DFT results

InAl3PAs3 (Pmm2) (-2% uniaxial strain along [010]) was studied in DFT (PBEsol), where its lowest optical phonon at the zone centre (negative if imaginary) equals 54.41 cm⁻¹.
ordered Si0.5Ge0.125Sn0.375 (No. 25) was studied in r2SCAN meta-GGA, where its lowest optical phonon at the zone centre (negative if imaginary) equals 68.89 cm⁻¹.
IBr3 (No. 2) (at a pressure of 2 GPa) was studied in r²SCAN+D3(BJ), where its lowest optical phonon at the zone centre (negative if imaginary) equals 47.24 cm⁻¹.
Within r2SCAN meta-GGA, SrNbSbO6 (No. 8) is found to have a lowest optical phonon at the zone centre (negative if imaginary) of 107.5 cm⁻¹, a mean electronic relative permittivity of 3.659 and a long-wavelength refractive index (mean over directions) of 1.913.
Cd3Zn2S4Se (No. 160) (under uniaxial strain of -1.5% in the [11-20] direction) was studied in r2SCAN meta-GGA, where its lowest optical phonon at the zone centre (negative if imaginary) equals 25.67 cm⁻¹.
Ti3S2Te4 (No. 156) was studied in rVV10, where its lowest optical phonon at the zone centre (negative if imaginary) equals 20.01 cm⁻¹.
Within r2SCAN meta-GGA, AlBAs2 (P-4m2) is found to have a lowest optical phonon at the zone centre (negative if imaginary) of 84.54 cm⁻¹, a mean lattice thermal conductivity at 300 K of 52.84 W/(m K), a lattice thermal conductivity across the c axis at 300 K of 61.08 W/(m K) and a mean lattice thermal conductivity at 300 K with a single isotope of each element of 54.06 W/(m K).
Within DFT-LDA, SiF4 (I-43m) (at 8 GPa) is found to have a lowest optical phonon at the zone centre (negative if imaginary) of 220.1 cm⁻¹.
Within DFT (PBEsol), Nb3Co2Cu (P-3m1) (+1% uniaxial strain along [11-20]) is found to have a lowest optical phonon at the zone centre (negative if imaginary) of 109.0 cm⁻¹.
ZrGeO4 (zirconium orthogermanate) (No. 88) (-1.6% (100) biaxial strain) was studied in DFT (PBEsol), where its lowest optical phonon at the zone centre (negative if imaginary) equals 161.1 cm⁻¹.
Within MACE-MPA-0 (machine-learned potential), MoZn5 (No. 65) is found to have a lowest optical phonon at the zone centre (negative if imaginary) of 102.0 cm⁻¹.
Within DFT (PBEsol), Sr2Ca2Ru4SiGe3 (I4mm) (+2.4% biaxial strain in the (001) plane, other dimensions held) is found to have a lowest optical phonon at the zone centre (negative if imaginary) of 94.78 cm⁻¹.